Calculated properties

When the (010) surface of Li2SbSe3 (P-1) is calculated with r²SCAN, the surface energy is 0.19 J/m².
When an orthorhombic dimanganese boride(130) slab is calculated with r²SCAN, the surface energy is 2.64 J/m².
When the (10-10) surface plane of strontium zinc niobate (Sr3ZnNb2O9) (P-3m1) is calculated with r²SCAN, the surface energy is 1.02 J/m².
We ran r²SCAN on a HfTa3N6(10-1) slab (P21/m) and found that its surface energy is 2.00 J/m².